## amorphous gallium zinc oxide with an atomic Ga:Zn ratio of 5:1, Ga atom (bonded to 5 O; 3.95 Å from the defect) at an O vacancy with one H 2.2 Å away (charge -1; as H on metal; the missing O was bonded to 2 Ga and 1 Zn; the metals nearest to the vacant site are Ga at 1.6 Å, Ga at 1.7 Å, Zn at 2.4 Å, Ga at 3.0 Å and Ga at 3.1 Å)
HSE06 on r2SCAN geometries results
remark: such values missed their lab check; a learned potential made the glass; metals trap two of the electrons
quadrupole interaction constant C_Q of the ⁷¹Ga nucleus: -21.7 MHz

## amorphous In-Ga oxide (In:Ga = 1:5), Ga atom (bonded to 5 O; 3.06 Å from the defect) at interstitial H (charge +1; as a hydroxyl; nearest metals Ga at 2.5 Å, In at 2.6 Å, Ga at 2.6 Å, Ga at 2.7 Å and In at 2.8 Å)
LAK on r2SCAN geometries results
remark: such values missed their lab check; a learned potential made the glass
quadrupole interaction constant C_Q of the ⁷¹Ga nucleus: 21.5 MHz

## amorphous gallium zinc oxide with an atomic Ga:Zn ratio of 2:1, Ga atom (bonded to 4 O at 1.83 to 1.87 Å) (the higher in coupling of 2 such), defect-free, melt-quenched sample 3
LAK on r2SCAN geometries results
remark: such values missed their lab check; a learned potential made the glass
quadrupole interaction constant C_Q of the ⁷¹Ga nucleus: -10.4 MHz

## amorphous Ga2O3, Ga atom (bonded to 5 O; to 6 O without the defect; 3.03 Å from the defect) at interstitial H (charge -1; as a hydroxyl; nearest metals Ga at 2.4 Å, Ga at 2.5 Å, Ga at 2.6 Å, Ga at 2.6 Å and Ga at 2.9 Å)
HSE06 on r2SCAN geometries results
remark: such values missed their lab check; a learned potential made the glass; metals trap two of the electrons; includes a lasting rearrangement of the glass
quadrupole interaction constant C_Q of the ⁷¹Ga nucleus: 21.4 MHz